a free-standing (010) film of 6 cation layers cut from antipolar orthorhombic (Pbca) HfO2, indexed on a 10.0 × 5.2 × 5.0 Å cell, at -1.5% biaxial strain, bare by r²SCAN+rVV10 (remark: not checked against measurements) -> E_surf (mean of both faces, relative to the equally strained crystal) 2.31 J/m^2, E_rel (ref. bulk m-phase, P21/c, at zero strain) 629.5 meV per cation, bulk energy change from the unstrained monoclinic (P21/c) phase to the parent crystal at the slab's strain 44.0 meV per cation, absolute vacuum-level difference between the two surfaces 0.00 eV